First-principles data

InNbO3 (R3m) | r²SCAN | theoretical density 6.19 g/cc | energy relative to competing phases 179 meV atom⁻¹ | atomisation energy per atom 5.63 eV/atom
Pd₂ZnAl (Fm3̄m) | r²SCAN | theoretical density 9.02 g/cc | atomisation energy per atom 4.06 eV/atom | Fermi-level density of states 0.34 per eV per atom
Rb₄Fe₁₆GeAsTe₁₄ (Cm) | r²SCAN | theoretical density 5.52 g/cc | energy relative to competing phases 109 meV atom⁻¹ | atomisation energy per atom 3.48 eV/atom | Fermi-level density of states 0.08 per eV per atom
Sr₅PbGaN₃ (Pnma) | r²SCAN+rVV10 | theoretical density 5.40 g/cc | energy relative to competing phases 81 meV atom⁻¹ | atomisation energy per atom 3.76 eV/atom
Na₂O (Fm3̄m) | r²SCAN | theoretical density 2.48 g/cc | energy relative to competing phases -383 meV atom⁻¹ | atomisation energy per atom 3.02 eV/atom [experiment: density 2.36 g/cm³, cohesive energy 879.04 kJ/mol (atomization enthalpy from thermochemical formation enthalpies)]
Tl2Ge2Te3 (R-3m) | r²SCAN | theoretical density 6.91 g/cc | energy relative to competing phases 98 meV atom⁻¹ | atomisation energy per atom 2.81 eV/atom | Fermi-level density of states 0.10 per eV per atom
Bi2Se2S (P-3c1) | rev-vdW-DF2 | theoretical density 6.88 g/cc | energy relative to competing phases 13 meV atom⁻¹
CaFeO₄ (I4₁/a) | r²SCAN+U | theoretical density 3.61 g/cc | energy relative to competing phases 243 meV atom⁻¹
ZnGeP₂ (Pna2₁) | r²SCAN | theoretical density 4.16 g/cc | energy relative to competing phases 10 meV atom⁻¹ | atomisation energy per atom 3.31 eV/atom [experiment: ZnGeP2 (chalcopyrite, I-42d): density 4.17 g/cm³]
CaGd15Ti15SiO48 (P1) | r²SCAN+U | theoretical density 6.92 g/cc | energy relative to competing phases 19 meV atom⁻¹
TiV₂O₇ (C2/m) | r²SCAN | theoretical density 3.64 g/cc | energy relative to competing phases 63 meV atom⁻¹ | atomisation energy per atom 6.08 eV/atom
B₁₃N₁₁ (C2/m) | r²SCAN | theoretical density 2.13 g/cc | energy relative to competing phases 150 meV atom⁻¹ | atomisation energy per atom 6.66 eV/atom